First-principles data

When TiSiO4 in F-43m is calculated with PBEsol, the formation energy is -2.96 eV atom⁻¹.
When Bi4SSe3I4 in Pm is calculated with LDA (remark: doubtful: it includes the strain energy of another functional's geometry), the formation energy is -0.59 eV atom⁻¹.
When ZnLiC$_{12}$ in P6/mmm is calculated with MACE-MPA-0 (machine-learned potential) (remark: doubtful: it relaxed to a cell whose proportions differ from the given one's by over 8%), the formation energy is -0.06 eV atom⁻¹.
We ran PBE on Mn2Fe3Ni5 in P2/m and found that its formation energy is -0.03 eV atom⁻¹.
We ran PET-MAD-S 1.6 (machine-learned potential) on orthorhombic palladium monosilicide and found that its formation energy is -0.51 eV atom⁻¹. Measurements on it find a formation enthalpy of -54 kJ/mol.
When SrTi2HfO6 in P4/mmm is calculated with r²SCAN, the formation energy is -3.00 eV atom⁻¹.
When AgScBr$_{4}$ in P2/m is calculated with r²SCAN+rVV10, the formation energy is -1.62 eV atom⁻¹.
When InPt$_{2}$As in Pmn2$_{1}$ is calculated with PET-OMAD-S (machine-learned potential), the formation energy is -0.38 eV atom⁻¹.
We ran PET-OMat-S (machine-learned potential) on Al$_{4}$CuPd in P4/mmm and found that its formation energy is -0.27 eV atom⁻¹.
We ran PBEsol+SOC on PtIr$_{3}$ in Imm2 (remark: doubtful: it includes the strain energy of another functional's geometry) and found that its formation energy is 0.14 eV atom⁻¹.
When In$_{2}$LaN$_{3}$ in P$\bar{3}$m1 is calculated with r²SCAN+rVV10+SOC, the formation energy is -0.49 eV atom⁻¹.
We ran PBEsol on TaSbS$_{5}$ in I4mm and found that its formation energy is -0.16 eV atom⁻¹.